{"compound": "K₂AcBiSe₄", "space_group": "P2/m", "system": "Sr atom occupying an Ac lattice site (SrAc), substituted fraction x = 1/4", "method": "hybrid DFT (HSE06)", "ΔE_sub [eV]": 2.53}